Simulation summary

According to LDA, the (010) facet of Ni2GeSi (Pmn2_1) (5.2 Å thick film) (remark: doubtful: it includes the strain energy of another functional's geometry) has a surface energy of 2.12 J/m2.
At the PBE level, Cu_Co (site 1 of 2) in Fe4Co3Ni (P4/mmm) (with 16.7% copper) shows a lattice constant a of 2.880 Å, a lattice constant c of 11.15 Å, a mean distance from the doped site to its 8 nearest neighbours of 2.486 Å and a change in volume per atom of 0.480 %.
At the PBEsol level, a (11-20) slab of TiCu (~8 Å thick, outermost Ti replaced by Nb) shows a work function of 3.81 eV.
At the PBE level, a free-standing 2D crystal of Pb2SO shows an electron affinity of 2.84 eV.
According to PBE, the (11-20) surface of CuGaSSe (P3m1) (3.9 Å film) has a mean distance to the nearest neighbour of 2.286 Å, a distance between the film's outermost nuclei of 2.789 Å and a shortest distance between two atoms of 2.263 Å.
At the r2SCAN+rVV10 level, a neutral F vacancy in Tl2SiF6 (Fm-3m) (36-atom cell) shows a net spin moment of the cell of 1 μB and a largest spin moment on one atom of 0.060 μB.
According to PBE, Li4Ta3NbO12 (R3) (remark: doubtful: it includes the strain energy of another functional's geometry) has a formation energy of -2.67 eV/atom.
According to PBE+D3(BJ), As substituting for Se (site 1 of 3) in Ga4TeSe3 (P3m1) (under +2.4% of biaxial strain in the (0001) plane, 1 in 12) (remark: doubtful) has a substitution energy of 1.09 eV.
At the PBEsol level, the (110) facet of tetrataenite (NiFe) (8.9 Å thick film) (remark: doubtful: it includes the strain energy of another functional's geometry) shows a surface energy of 2.97 J/m2.
At the PBEsol level, the (100) facet of BaSrTiO4 (I4mm) (3.9 Å thick film) shows an electron affinity of 1.19 eV.
According to PBE+D3(BJ), neutral V_W in WMoO4 (P-6m2) (supercell of 24 atoms) has a mean outward shift of the defect site's first shell of neighbours of 0.070 Å and a largest shift of a host atom of 0.121 Å.
At the HSE06@PBE level, SnSi2O6 (C2) shows a calculated widest gap near the Fermi level of 5.235 eV and a calculated gap between filled and empty levels of 5.235 eV.
According to LDA, In_Hg in Hg2ZnTe3 (C2) (substituted fraction x = 1/8) has a calculated gap between filled and empty levels of 0.000 eV.
According to PBE+D3(BJ), a free-standing 2D crystal of Bi5SbSeTe8 (Cm) (1 monolayer) has a mean distance to the nearest neighbour of 3.053 Å, a height between the outermost atoms of 7.550 Å, a lattice constant a of 4.305 Å and a lattice constant b of 22.41 Å.
According to PBE, the (110) facet of RbKCl2 (P4/mmm) (19.7 Å thick film) has a calculated band gap of 4.77 eV.
At the PBEsol level, the (11-20) facet of Ta2AsP (P-6m2) (10.0 Å thick film) shows a surface energy of 2.60 J/m2.
According to SCC-DFTB (tight binding), a neutral Si interstitial in diamond cubic Si (Fd-3m) (54-atom cell, from the pure elements) has a formation energy of 6.44 eV.
Experimentally, bulk CdSe (sphalerite, F-43m) has a band gap of 1.7 eV (300 K, direct). At the GLLB-SC level, the (110) facet of zincblende CdSe (F-43m) (8.6 Å thick film) shows a calculated smallest direct gap of 2.586 eV.
At the PBEsol level, the (10-10) facet of 2H-Ge (6.9 Å layer with hydrogen surface passivation) shows a distance between the film's outermost nuclei other than H of 4.519 Å and a shortest distance between two atoms other than H of 2.438 Å.
At the PBE level, neutral V_P in AlB2N2P (Imm2) (30-atom simulation cell, with respect to the elemental phases) (remark: doubtful: it includes the strain energy of another functional's geometry) shows a formation energy of -1.35 eV.
At the PBEsol level, Cd_In in InGaPSb (P3m1) (substituted fraction x = 1/9) shows a lattice constant a of 4.161 Å, a lattice constant c of 7.123 Å, a mean distance from the doped site to its 4 nearest neighbours of 2.658 Å and a change in volume per atom of -1.040 %.
According to PBEsol, Ag2Ga2Se3S (C2) has an energy of mixing from AgGaS2 and AgGaSe2 in the I-42d structure of 2.405 meV/atom.
According to rev-vdW-DF2, Se substituting for Te (site 1 of 3) in WMoSTe3 (P3m1) (1 in 12) has a substitution energy of -0.67 eV.
According to CHGNet 0.3.0 (machine-learned potential), Hf3WO8 (P1) has a shear modulus (Hill average) of 52.65 GPa, a Young's modulus (Hill average) of 143.6 GPa, a highest zone-centre vibration of the computed cell of 734.7 cm⁻¹, a Poisson's ratio (Hill average) of 0.363, a longitudinal speed of sound in a polycrystal of 4.984 km/s and a transverse speed of sound in a polycrystal of 2.309 km/s.
According to LDA, a free-standing 2D crystal of MnPtSe2S2 has an ionization potential of 5.86 eV.
When the (110) surface of InSb (F-43m) is measured, the electron affinity is 4.59 eV (single crystal, (110) face, photoelectric threshold minus gap). According to LDA, the (110) facet of InSb (9.1 Å thick film) has an electron affinity of 4.07 eV.
According to LDA, neutral V_O (next to 4 Ti) in Hf3Ti3N4O6 (Amm2) (48-atom simulation cell, with respect to the elemental phases) has a formation energy of 5.52 eV.
According to LDA, Mn substituting for Co in CoNi2Si6 (P-3m1) (1 in 4) (remark: doubtful) has a density of states within about 0.4 eV of the Fermi level of 0.262 states/eV per atom.
According to HSE03, a free-standing 2D crystal of W3MoS6Se2 (Cm) (1 monolayer) (remark: doubtful) has an ionization potential of 6.09 eV.
According to AM05, Co3Ru (Pm-3m) has a calculated band gap of 0.00 eV.
According to LDA, AuSn2 (Fm-3m) has a density of states within about 0.2 eV of the Fermi level of 0.532 states/eV per atom and a mean Fermi velocity of 9.626 10⁵ m/s.
At the LDA level, the (100) facet of IrSbS (Pmn2_1) (11.5 Å thick film) shows a work function of 5.26 eV.